M-phase (P21/c) Hf0.5Zr0.5O2 (010) film with 6 layers of metal ions and vacuum on both sides, alternate-plane Hf/Zr ordering, ε_biaxial = +1.5%, bare surfaces / r2SCAN+rVV10 (remark: not checked against measurements; the k-mesh can miss a band edge) / ionisation energy (mean of both faces) 8.11 eV / EA (average of both surfaces) 4.08 eV / calculated bandgap energy (counting any surface states) 4.0 eV